{"formula": "elemental silicon", "case": "S–Sb complex (SSi–SbSi), charge 0, spin 1/2, about C3v symmetry, nucleus: Si with 4 Si at 2.36 to 2.37 Å, 5.87 Å from the atom with the most spin, mean of 6 alike", "xc": "r2SCAN on HSE06 geometries", "remark": "the cell is far too small for this state", "local spin population from Voronoi analysis [electrons]": 0.008}
{"formula": "monoclinic ZrO2", "sg": "P21/c", "case": "Sr on Zr's site next to Ta on Zr's site, charge -2, spin 1/2, about C1 symmetry, nucleus: Zr with 7 O at 2.06 to 2.27 Å, 3.42 Å from the atom with the most spin", "xc": "DD-PBE0 on HSE06 geometries", "local spin population from Voronoi analysis [electrons]": 0.013}